Relaxed structures from a DFT study of these cases:
- the reaction Zr(NH2)3* + F* + NH3(g) → Zr(NH2)4* + HF(g) at a top Zr atom (originally bonded to 6 F; already out on the surface, 6.4 Å from its lattice site) on fluorinated monoclinic ZrO2(-111), with 18.0 F per nm²
- the reaction Zr(NH2)4* → Zr vacancy + Zr(NH2)4(g) at a top Zr atom (originally bonded to 6 F; already out on the surface, 6.4 Å from its lattice site) on fluorinated monoclinic ZrO2(-111), with 18.0 F per nm²
- the reaction Zr* + 4 F* → Zr vacancy + ZrF4(g) at a top Zr atom (originally bonded to 6 F; already out on the surface, 6.4 Å from its lattice site) on fluorinated monoclinic ZrO2(-111), with 18.0 F per nm²
- the reaction Zr* + 4 F* + 4 NH3(g) → Zr vacancy + Zr(NH2)4(g) + 4 HF(g) at a top Zr atom (originally bonded to 6 F; already out on the surface, 6.4 Å from its lattice site) on fluorinated monoclinic ZrO2(-111), with 18.0 F per nm²
- a top Zr atom (originally bonded to 6 F; already out on the surface, 6.4 Å from its lattice site) carrying 3 NH2 (the surface has 3 F fewer) on fluorinated monoclinic ZrO2(-111), with 18.0 F per nm²
- a top Zr atom (originally bonded to 6 F; already out on the surface, 6.4 Å from its lattice site) carrying 4 NH2 (the surface has 4 F fewer) on fluorinated monoclinic ZrO2(-111), with 18.0 F per nm²

They can include metastable forms and reference structures, such as a clean host or a free molecule. Learned potentials proposed many of the starting structures, and made any amorphous part.

A slab (F44H8N4O48Zr36), relaxed in r2SCAN+rVV10 with the first 48 atoms held:
140
Lattice="11.9703 0 0 -4.9808 11.1149 0 0 0 30" pbc="T T F"
F 9.416 1.998 6.005
F 3.769 5.708 6.004
F -1.879 9.416 6
F 6.556 1.361 6.582
F 0.907 5.067 6.582
F 7.224 8.771 6.582
F 2.499 2.951 6.812
F 8.819 6.657 6.812
F 3.168 10.36 6.813
F -0.054 2.424 6.918
F 6.268 6.127 6.92
F 0.618 9.832 6.919
F 1.662 0.015 7.116
F 7.983 3.722 7.116
F 2.332 7.427 7.116
F 10.669 0.321 7.457
F 5.018 4.027 7.457
F -0.633 7.733 7.457
Zr 9.733 2.516 7.792
Zr 4.082 6.221 7.793
Zr -1.568 9.925 7.79
O 4.276 0.652 7.855
O -1.375 4.358 7.854
O 4.945 8.062 7.856
Zr 6.382 0.217 8.083
Zr 0.73 3.923 8.081
Zr 7.05 7.628 8.082
Zr 3.832 2.529 8.253
Zr -1.818 6.235 8.253
Zr 4.502 9.94 8.254
F 8.421 0.907 8.529
F 2.77 4.612 8.528
F -2.88 8.319 8.529
Zr 0.496 0.382 8.725
Zr 6.815 4.087 8.724
Zr 1.165 7.793 8.724
F 1.828 2.098 8.913
F 8.149 5.802 8.914
F 2.499 9.507 8.915
O 5.924 2.207 8.965
O 0.273 5.912 8.964
O 6.593 9.617 8.966
O -0.662 2.122 9.224
O 5.658 5.827 9.225
O 0.008 9.533 9.225
O 8.57 3.279 9.473
O 2.92 6.984 9.473
O -2.73 10.69 9.473
O 3.85 2.974 10.197
O -1.811 6.657 10.211
O 4.535 10.39 10.199
O 6.678 0.242 10.54
O 1.003 3.949 10.534
O 7.348 7.638 10.584
O 0.228 0.303 10.83
O 6.548 4.005 10.824
O 0.896 7.708 10.836
Zr 5.553 2.022 11.148
O 4.24 0.46 11.24
Zr -0.13 5.745 11.157
Zr 6.235 9.442 11.169
Zr -0.26 2.363 11.287
O -1.405 4.145 11.33
O 4.911 7.869 11.257
Zr 0.389 9.789 11.336
Zr 6.042 6.073 11.359
Zr 8.609 3.541 11.491
Zr 2.977 7.266 11.497
O 9.755 1.749 11.619
O 4.076 5.442 11.624
O -1.562 9.155 11.598
Zr -2.688 10.988 11.557
Zr 8.472 0.157 11.77
Zr 2.806 3.816 11.787
Zr -2.834 7.579 11.82
O 2.46 9.304 12.044
O 1.729 1.925 12.086
O 8.095 5.56 12.1
O 7.346 2.003 12.357
O 1.672 5.685 12.357
O -3.959 9.417 12.386
O 4.482 2.854 12.68
O -1.163 6.557 12.726
O 5.182 10.287 12.702
F -0.225 2.716 13.391
O 6.064 6.488 13.416
O 0.5 10.24 13.379
O 2.688 0.11 13.665
F 8.884 3.71 13.688
O 3.264 7.449 13.667
O 8.129 0.022 13.883
O -3.249 7.437 13.92
O 2.446 3.745 13.954
F 0.763 7.623 14.077
Zr 2.157 9.285 14.138
Zr 7.723 5.532 14.182
Zr 1.43 1.768 14.321
O 0.176 0.156 14.39
O 6.504 3.88 14.352
Zr 2.099 5.781 14.438
Zr 7.58 2.038 14.641
Zr 4.574 3.381 14.731
F 6.262 8.852 14.666
Zr -3.54 9.501 14.651
O 5.676 1.46 14.837
Zr -1.25 7.038 14.811
O -1.482 9.031 14.808
Zr 5.218 10.868 14.763
F 9.731 1.715 14.925
F 0.17 5.325 14.879
O 4.068 5.356 15.033
Zr 4.91 7.187 15.148
Zr -0.665 10.931 15.09
F 3.294 1.827 15.425
F 3.923 9.197 15.357
F 9.398 5.537 15.456
F 6.707 6.197 15.839
F 1.029 9.707 15.773
F 0.815 2.531 15.965
F 2.366 7.048 15.971
F -2.709 10.873 16.04
F 7.689 0.627 16.258
F -3.78 8.533 16.294
N 7.787 3.061 16.62
F -0.588 7.158 16.602
F 5.604 10.695 16.627
H 7.593 4.046 16.769
N 4.904 3.318 16.924
H 8.711 2.881 17.013
F 4.875 7.397 17.028
N 4.707 0.202 17.262
H 5.218 4.213 17.299
H 4.036 3.144 17.43
H 3.846 0.512 17.711
H -0.047 10.427 17.707
Zr 6.397 1.633 17.759
H 8.45 0.004 18.576
N 7.699 0.592 18.922
F 5.768 2.377 19.408
H 7.747 0.638 19.931

A slab (F44H8N4O48Zr36), relaxed in r2SCAN+rVV10 with the first 48 atoms held:
140
Lattice="11.9703 0 0 -4.9808 11.1149 0 0 0 30" pbc="T T F"
F 9.416 1.998 6.005
F 3.769 5.708 6.004
F -1.879 9.416 6
F 6.556 1.361 6.582
F 0.907 5.067 6.582
F 7.224 8.771 6.582
F 2.499 2.951 6.812
F 8.819 6.657 6.812
F 3.168 10.36 6.813
F -0.054 2.424 6.918
F 6.268 6.127 6.92
F 0.618 9.832 6.919
F 1.662 0.015 7.116
F 7.983 3.722 7.116
F 2.332 7.427 7.116
F 10.669 0.321 7.457
F 5.018 4.027 7.457
F -0.633 7.733 7.457
Zr 9.733 2.516 7.792
Zr 4.082 6.221 7.793
Zr -1.568 9.925 7.79
O 4.276 0.652 7.855
O -1.375 4.358 7.854
O 4.945 8.062 7.856
Zr 6.382 0.217 8.083
Zr 0.73 3.923 8.081
Zr 7.05 7.628 8.082
Zr 3.832 2.529 8.253
Zr -1.818 6.235 8.253
Zr 4.502 9.94 8.254
F 8.421 0.907 8.529
F 2.77 4.612 8.528
F -2.88 8.319 8.529
Zr 0.496 0.382 8.725
Zr 6.815 4.087 8.724
Zr 1.165 7.793 8.724
F 1.828 2.098 8.913
F 8.149 5.802 8.914
F 2.499 9.507 8.915
O 5.924 2.207 8.965
O 0.273 5.912 8.964
O 6.593 9.617 8.966
O -0.662 2.122 9.224
O 5.658 5.827 9.225
O 0.008 9.533 9.225
O 8.57 3.279 9.473
O 2.92 6.984 9.473
O -2.73 10.69 9.473
O 3.853 2.972 10.204
O -1.805 6.666 10.2
O 4.529 10.403 10.198
O 6.681 0.249 10.542
O 1.002 3.941 10.53
O 7.341 7.642 10.551
O 0.219 0.304 10.824
O 6.552 4 10.825
O 0.896 7.712 10.84
Zr 5.553 2.024 11.139
O 4.247 0.458 11.232
Zr -0.107 5.745 11.163
O 4.906 7.864 11.232
Zr 6.22 9.433 11.151
Zr -0.258 2.359 11.292
O -1.403 4.151 11.335
Zr 6.035 6.078 11.34
Zr 0.39 9.789 11.338
Zr 8.614 3.545 11.488
Zr 2.962 7.242 11.525
Zr -2.695 11 11.539
O 9.751 1.75 11.644
O 4.091 5.424 11.618
O -1.556 9.168 11.611
Zr 8.455 0.155 11.781
Zr 2.779 3.838 11.797
Zr -2.841 7.592 11.78
O 1.741 1.917 12.068
O 8.101 5.572 12.081
O 2.446 9.317 12.062
O 7.341 2.001 12.384
O 1.672 5.672 12.36
O -3.962 9.416 12.354
O 4.495 2.817 12.708
O -1.18 6.609 12.688
O 5.148 10.27 12.691
F -0.192 2.726 13.383
O 6.092 6.537 13.391
O 0.518 10.263 13.41
O 2.733 0.103 13.64
O 3.319 7.483 13.616
F 8.901 3.743 13.692
O 8.125 0.053 13.934
O 2.456 3.729 13.927
O -3.24 7.466 13.901
F 0.769 7.626 14.062
O 0.197 0.158 14.242
Zr 7.716 5.56 14.157
Zr 2.202 9.224 14.163
Zr 1.46 1.775 14.332
O 6.507 3.89 14.278
Zr 7.658 2.074 14.647
F 0.014 5.27 14.58
F 6.288 8.883 14.64
Zr -3.547 9.51 14.62
Zr 4.568 3.446 14.667
Zr 2.024 5.737 14.662
Zr -1.251 7.017 14.748
Zr 5.263 10.923 14.693
F 9.785 1.784 14.883
O -1.475 9.041 14.903
O 4.122 5.392 14.953
Zr -0.673 10.91 15.021
O 5.753 1.517 15.118
Zr 4.904 7.232 15.098
F 3.999 9.285 15.342
F 3.339 1.862 15.415
F 9.378 5.585 15.469
F 6.704 6.202 15.819
F 2.505 7.421 15.831
F 1.121 9.829 15.807
F 0.691 2.359 15.966
F -2.813 10.975 15.966
F -3.796 8.586 16.289
F 1.933 4.854 16.357
F -0.358 7.05 16.456
N 7.666 3.231 16.582
H 7.42 4.214 16.646
F 5.702 10.787 16.565
N 7.887 0.766 16.652
H 2.803 10.87 16.675
N 4.868 3.495 16.986
F 4.891 7.391 16.996
H 8.534 3.127 17.102
H 8.747 0.962 17.16
H 5.218 4.42 17.232
N 4.541 0.17 17.258
Zr 6.094 1.747 17.426
H 3.926 3.467 17.384
H 3.619 0.394 17.63
H -0.164 10.416 17.716
F 6.423 1.782 19.297

A slab (F44H8N4O48Zr36), relaxed in r2SCAN+rVV10 with the first 48 atoms held:
140
Lattice="11.9703 0 0 -4.9808 11.1149 0 0 0 30" pbc="T T F"
F 9.416 1.998 6.005
F 3.769 5.708 6.004
F -1.879 9.416 6
F 6.556 1.361 6.582
F 0.907 5.067 6.582
F 7.224 8.771 6.582
F 2.499 2.951 6.812
F 8.819 6.657 6.812
F 3.168 10.36 6.813
F -0.054 2.424 6.918
F 6.268 6.127 6.92
F 0.618 9.832 6.919
F 1.662 0.015 7.116
F 7.983 3.722 7.116
F 2.332 7.427 7.116
F 10.669 0.321 7.457
F 5.018 4.027 7.457
F -0.633 7.733 7.457
Zr 9.733 2.516 7.792
Zr 4.082 6.221 7.793
Zr -1.568 9.925 7.79
O 4.276 0.652 7.855
O -1.375 4.358 7.854
O 4.945 8.062 7.856
Zr 6.382 0.217 8.083
Zr 0.73 3.923 8.081
Zr 7.05 7.628 8.082
Zr 3.832 2.529 8.253
Zr -1.818 6.235 8.253
Zr 4.502 9.94 8.254
F 8.421 0.907 8.529
F 2.77 4.612 8.528
F -2.88 8.319 8.529
Zr 0.496 0.382 8.725
Zr 6.815 4.087 8.724
Zr 1.165 7.793 8.724
F 1.828 2.098 8.913
F 8.149 5.802 8.914
F 2.499 9.507 8.915
O 5.924 2.207 8.965
O 0.273 5.912 8.964
O 6.593 9.617 8.966
O -0.662 2.122 9.224
O 5.658 5.827 9.225
O 0.008 9.533 9.225
O 8.57 3.279 9.473
O 2.92 6.984 9.473
O -2.73 10.69 9.473
O 3.847 2.972 10.208
O -1.804 6.654 10.198
O 4.529 10.405 10.196
O 6.672 0.26 10.535
O 1.001 3.93 10.529
O 7.34 7.638 10.537
O 0.22 0.303 10.824
O 6.552 3.999 10.825
O 0.891 7.708 10.837
Zr 5.543 2.03 11.139
Zr -0.081 5.733 11.146
Zr 6.212 9.432 11.15
O 4.242 0.458 11.246
O 4.912 7.861 11.222
Zr -0.259 2.353 11.291
Zr 6.031 6.073 11.34
Zr 0.386 9.79 11.332
O -1.394 4.153 11.363
Zr 8.615 3.547 11.488
Zr 2.96 7.238 11.539
Zr -2.697 10.989 11.54
O 9.741 1.755 11.617
O 4.097 5.42 11.614
O -1.563 9.16 11.601
Zr 8.452 0.162 11.771
Zr 2.775 3.849 11.821
Zr -2.864 7.594 11.756
O 2.434 9.335 12.029
O 1.746 1.904 12.082
O 8.098 5.572 12.085
O 1.689 5.669 12.339
O -3.971 9.405 12.35
O 7.336 2.006 12.386
O 4.48 2.823 12.719
O -1.18 6.633 12.661
O 5.154 10.288 12.69
F -0.238 2.597 13.388
O 6.082 6.514 13.402
O 0.505 10.246 13.413
O 3.387 7.577 13.583
O 2.737 0.045 13.658
F 8.889 3.744 13.704
O 8.122 0.05 13.922
O -3.23 7.452 13.884
O 2.407 3.706 13.954
F 0.823 7.601 13.965
Zr 2.226 9.233 14.131
Zr 7.703 5.555 14.169
O 0.218 0.097 14.291
Zr 1.464 1.735 14.324
O 6.488 3.883 14.293
F -0.025 5.101 14.327
Zr 7.643 2.066 14.646
Zr -1.198 6.967 14.64
Zr -3.539 9.462 14.639
Zr 4.542 3.442 14.675
F 6.271 8.856 14.65
Zr 5.267 10.905 14.707
Zr 1.89 5.666 14.831
F 9.768 1.765 14.892
O 4.043 5.377 14.944
O -1.431 8.953 14.966
Zr -0.66 10.866 15.04
O 5.744 1.497 15.126
Zr 4.86 7.211 15.098
F 3.334 1.83 15.42
F 3.983 9.303 15.381
F 9.424 5.613 15.465
F 6.687 6.169 15.828
F 2.587 7.362 15.827
F 1.133 9.772 15.802
F 0.678 2.312 15.956
F -2.752 10.892 15.997
F 0.121 6.684 16.136
F -3.817 8.547 16.304
F 1.929 4.687 16.458
N 7.67 3.226 16.581
F 5.69 10.807 16.587
N 7.871 0.754 16.652
H 7.425 4.208 16.651
H 2.774 10.86 16.665
N 4.865 3.496 16.988
F 4.895 7.39 17
H 8.74 0.934 17.15
H 8.54 3.113 17.097
H 5.219 4.42 17.228
N 4.578 0.139 17.278
Zr 6.093 1.749 17.429
H 3.927 3.47 17.394
H 3.654 0.337 17.66
H -0.096 10.397 17.737
F 6.42 1.796 19.301
